* Pmc21 MgZnO2 doped with 2.6×10^21 cm^-3 Zr on Mg sites (12.5% substitution), ordered alloy, periodic array of neutral dopants, at the undoped r2SCAN lattice, site symmetry m: r²SCAN (remark: not checked against measurements; the host is distorted throughout the cell; another form is close in energy, and other methods may prefer it) average Zr nearest-neighbor distance 2.011 angstrom, minimum nearest-neighbour distance of Zr 1.983 angstrom, largest first-shell Zr–neighbor separation 2.089 angstrom, Zr off-center displacement 0.13 angstrom, ⟨d_NN⟩ of the replaced atom in the pure host 1.964 angstrom, average linear lattice strain if the cell were allowed to relax 1.055 %